the reaction MoO2I2* → MoO2I* + I* on Mo(110) precovered with 23.2 B per nm², 1.12 nm² cell by harmonic transition-state theory on r2SCAN+rVV10//rev-vdW-DF2 (remark: the same calculation in rev-vdW-DF2 missed its lab check on clean surfaces' barriers; the path may rise further; only an estimate, as no saddle converged; may be too fast, as any rise to the separated fragments isn't counted) → log10(k_f/s⁻¹) at 200 °C 9.9, log10(k_f/s⁻¹) at 300 °C 10.3, log10(k_f/s⁻¹) at 400 °C 10.6, log10 of the reactive sticking coefficient at 300 °C 0.0
the reaction BH2OC(CH3)(CHC(CH3)(O))* → BHOC(CH3)(CHC(CH3)(O))* + H* on Ru(10-15) by harmonic transition-state theory on rev-vdW-DF2 (remark: this method missed its lab check on barriers) → log10(k_f/s⁻¹) at 200 °C 12.9, log10(k_f/s⁻¹) at 300 °C 13.0, log10(k_f/s⁻¹) at 400 °C 13.1, log10 of the backward rate constant in site⁻¹ s⁻¹ at 300 °C and unit coverages 9.0, log10 of the reactive sticking coefficient at 300 °C 0.0
reaction of adsorbed cyclo[C(CHCH2)CHCHCHCH] with adsorbed O to adsorbed cyclo[C(CHCH)CHCHCHCH] and OH on Rh(211) by harmonic transition-state theory on r2SCAN+rVV10//rev-vdW-DF2 (remark: the same calculation in rev-vdW-DF2 missed its lab check on barriers; the slab's lower magnetic state isn't used) → log10 of the site-normalized forward rate constant in s⁻¹ at unit coverages, 200 °C 2.4, log10 of the site-normalized forward rate constant in s⁻¹ at unit coverages, 300 °C 4.2, log10 of the site-normalized forward rate constant in s⁻¹ at unit coverages, 400 °C 5.4, log10 of the backward rate constant in site⁻¹ s⁻¹ at 300 °C and unit coverages 4.4